1. Cs<sub>2</sub>CaH<sub>4</sub> [I4/mmm]: the Bethe-Salpeter equation (on r2SCAN's bands) Bethe-Salpeter binding energy E<sub>b</sub> of the first singlet exciton 0.828 eV, energy of the first bright exciton relative to the lowest singlet exciton 0.000 meV, offset above S<sub>1</sub> of the lowest singlet exciton that is not optically dark 0.000 meV, total oscillator strength of the first bright excitonic transition 2.79 per nm³, oscillator strength of the first bright exciton along its strongest polarization direction 4.2 per nm³, ΔE<sub>ST</sub> 312.8 meV